Simulation summary

## Cu4RbSe3 (P4/mmm, No. 123)
DFT-r2SCAN results
mean Bader charge on rubidium atoms: 0.80 e
mean Bader charge on copper atoms: 0.41 e
mean Bader charge on selenium atoms: -0.82 e

## C6H14Cl2Na2O9S2 (C2/c)
r2SCAN+rVV10 results
magnitude of the S quadrupole coupling constant: 3.03 MHz
highest ν_NQR(S): 1.56 MHz
Cl-site V_zz: 34.4 ×10²¹ V/m²
asymmetry parameter of the electric field gradient at Cl: 0.07
magnitude of the Cl quadrupole coupling constant: 67.9 MHz
highest ν_NQR(Cl): 34.0 MHz

## BiTl2RbBr6 (R3, No. 146)
r2SCAN+rVV10 results
average Bader volume per Rb atom: 28.1 Å^3
average Bader volume per Tl atom: 34.9 Å^3
average Bader volume per Bi atom: 22.2 Å^3
average Bader volume per Br atom: 41.8 Å^3

## C16H22N2 (P-1, No. 2)
r2SCAN+rVV10 results
E_hull: 94 meV per atom
cohesive energy per atom: 4.72 eV/atom
calculated density: 1.26 g/cm³

## Pt4RhNb (Cmmm, No. 65)
DFT-r2SCAN results
K_0: 262 GPa

## InPd2Tm (Fm-3m, No. 225)
DFT-r2SCAN results
n(In 5p) per atom summed over filled states: 2.3
band center ε_5p − E_F of occupied In states: -2.82 eV

## C9H10N4O3 (P-1)
r2SCAN+rVV10 results
n(C 2p) per atom summed over filled states: 2.6
barycentre of the filled part of the C 2p band referenced to the valence band edge E_v: -5.40 eV
n(H 1s) per atom summed over filled states: 0.6
barycentre of the filled part of the H 1s band referenced to the valence band edge E_v: -6.86 eV
n(O 2p) per atom summed over filled states: 4.6
barycentre of the filled part of the O 2p band referenced to the valence band edge E_v: -4.34 eV

## CaMn6AlGe5 (Cm)
DFT-r2SCAN results
mean Bader charge on calcium atoms: 1.33 e
mean Bader charge on manganese atoms: 0.30 e
mean Bader charge on aluminum atoms: 0.75 e
mean Bader charge on germanium atoms: -0.78 e